Simulation summary

Task: estimate the transition-state theory on PBEsol with r²SCAN+rVV10's prefactor result for Mo/Re(2 ML)/Ru(0001) (single adatom, pseudomorphic film) (remark: not checked against measurements; the added element's arrangement is assumed).
Answer: rate constant k_hop(25 °C) per path, easiest direction 1.2e+06 s⁻¹, rate constant k_hop(100 °C) per path, easiest direction 2.3e+07 s⁻¹, rate constant k_hop(250 °C) per path, easiest direction 6.3e+08 s⁻¹ and rate constant k_hop(400 °C) per path, easiest direction 4e+09 s⁻¹

Task: estimate the transition-state theory on r²SCAN+rVV10 result for a single Ru adatom on Mo(1 ML, pseudomorphic)/Ta(110) (remark: not checked against measurements; the added element's arrangement is assumed).
Answer: rate constant k_hop(25 °C) per path, easiest direction 0.17 s⁻¹, rate constant k_hop(100 °C) per path, easiest direction 77 s⁻¹, rate constant k_hop(250 °C) per path, easiest direction 80000 s⁻¹ and rate constant k_hop(400 °C) per path, easiest direction 3.8e+06 s⁻¹

Q: What does transition-state theory on RPBE with PBEsol's prefactor give for Rh/W(211) (single adatom) (remark: the same calculation in r2SCAN+rVV10 missed its lab check on barriers)?
A: The rate constant k_hop(25 °C) per path, easiest direction is 33000 s⁻¹, the rate constant k_hop(100 °C) per path, easiest direction is 1.2e+06 s⁻¹, the rate constant k_hop(250 °C) per path, easiest direction is 7.3e+07 s⁻¹ and the rate constant k_hop(400 °C) per path, easiest direction is 7.1e+08 s⁻¹.

Task: estimate the transition-state theory on RPBE with r²SCAN+rVV10's prefactor result for Ru/Ta(2 ML)/Mo(110) (single adatom, pseudomorphic film) (remark: not checked against measurements; the added element's arrangement is assumed).
Answer: rate constant k_hop(25 °C) per path, easiest direction 94 s⁻¹, rate constant k_hop(100 °C) per path, easiest direction 11000 s⁻¹, rate constant k_hop(250 °C) per path, easiest direction 2.5e+06 s⁻¹ and rate constant k_hop(400 °C) per path, easiest direction 5e+07 s⁻¹